{"compound": "Y2C3N6", "space_group": "C2/m, monoclinic", "system": "+1.2% isotropic strain within the (001) plane", "method": "r2SCAN", "length of lattice vector a [Å]": 14.46, "unit-cell parameter b [Å]": 3.820, "length of lattice vector c [Å]": 5.207, "density [g/cm³]": 3.460, "avg. NN distance rNN [Å]": 1.427, "shortest C–neighbor distance in the first coordination shell [Å]": 1.212}
{"compound": "Zn3STe2", "space_group": "P3m1, trigonal", "system": "+0.5% uniaxial deformation along [1-100]", "method": "HSE06", "length of lattice vector a [Å]": 4.190, "length of lattice vector c [Å]": 20.53, "density [g/cm³]": 5.159, "avg. NN distance rNN [Å]": 2.502, "shortest S–neighbor distance in the first coordination shell [Å]": 2.347, "first-shell S bond distance (max.) [Å]": 2.503}
{"compound": "La2CoCrO6", "space_group": "R-3, rhombohedral", "method": "PBE+U", "length of lattice vector a [Å]": 5.541, "length of lattice vector c [Å]": 13.23}
{"compound": "CoPtPdNi5", "space_group": "P4/mmm", "system": "+1% uniaxial strain along [110]", "method": "PBEsol", "length of lattice vector a [Å]": 3.687, "length of lattice vector c [Å]": 6.857, "density [g/cm³]": 11.65, "avg. NN distance rNN [Å]": 2.469, "shortest Ni–neighbor distance in the first coordination shell [Å]": 2.427, "first-shell Ni bond distance (max.) [Å]": 2.619}
{"compound": "Sb4S3Te3", "space_group": "Cm, monoclinic", "method": "rev-vdW-DF2", "length of lattice vector a [Å]": 19.53, "unit-cell parameter b [Å]": 4.105, "length of lattice vector c [Å]": 7.130, "density [g/cm³]": 5.658, "avg. NN distance rNN [Å]": 2.824, "lattice parameter β (conventional cell) [°]": 97.37}
{"compound": "Hf4InC2Sb", "space_group": "P-6m2, hexagonal", "system": "at 5 GPa", "method": "r2SCAN", "length of lattice vector a [Å]": 3.317, "length of lattice vector c [Å]": 14.14, "density [g/cm³]": 12.01, "avg. NN distance rNN [Å]": 2.450, "shortest Sb–neighbor distance in the first coordination shell [Å]": 2.954, "first-shell Sb bond distance (max.) [Å]": 3.317}
{"compound": "Pd8AuGe2", "space_group": "C2/m, monoclinic", "system": "-1.5% isotropic strain within the (001) plane", "method": "r2SCAN", "length of lattice vector a [Å]": 13.96, "unit-cell parameter b [Å]": 3.939, "length of lattice vector c [Å]": 6.531, "density [g/cm³]": 11.88, "avg. NN distance rNN [Å]": 2.511, "shortest Ge–neighbor distance in the first coordination shell [Å]": 2.450}
{"compound": "CO2", "space_group": "Pbcn, orthorhombic", "system": "at 6 GPa", "method": "r2SCAN+D3(BJ)", "length of lattice vector a [Å]": 4.364, "unit-cell parameter b [Å]": 5.651, "length of lattice vector c [Å]": 5.275, "density [g/cm³]": 2.247, "avg. NN distance rNN [Å]": 1.157, "experiment": "CO2 (solid, Pa-3) at ambient pressure: density = 1.607 g/cm³ (163 K)"}
{"compound": "MnAl", "space_group": "Imma", "system": "spins ferromagnetic", "method": "PBEsol", "length of lattice vector a [Å]": 2.864, "unit-cell parameter b [Å]": 4.111, "length of lattice vector c [Å]": 16.65, "density [g/cm³]": 5.552, "avg. NN distance rNN [Å]": 2.465, "experiment": "MnAl (τ (L1_0), P4/mmm): density = 5.2 g/cm³"}
{"compound": "GaB4AsSb4", "space_group": "Cm, monoclinic", "system": "-1.2% isotropic strain within the (001) plane", "method": "r2SCAN", "length of lattice vector a [Å]": 12.32, "unit-cell parameter b [Å]": 3.714, "length of lattice vector c [Å]": 9.292, "density [g/cm³]": 6.006, "avg. NN distance rNN [Å]": 2.234, "shortest As–neighbor distance in the first coordination shell [Å]": 2.097}
{"compound": "TiSi4C5", "space_group": "R3m, rhombohedral", "method": "r2SCAN", "length of lattice vector a [Å]": 3.125, "length of lattice vector c [Å]": 38.58, "density [g/cm³]": 3.362, "avg. NN distance rNN [Å]": 1.899, "shortest Si–neighbor distance in the first coordination shell [Å]": 1.859, "first-shell Si bond distance (max.) [Å]": 1.915}
{"compound": "VCu8", "space_group": "I4/mmm, tetragonal", "method": "PBEsol", "remark": "not the ground state", "length of lattice vector a [Å]": 7.613, "length of lattice vector c [Å]": 3.626, "density [g/cm³]": 8.839, "avg. NN distance rNN [Å]": 2.523, "shortest Cu–neighbor distance in the first coordination shell [Å]": 2.514, "first-shell Cu bond distance (max.) [Å]": 2.563}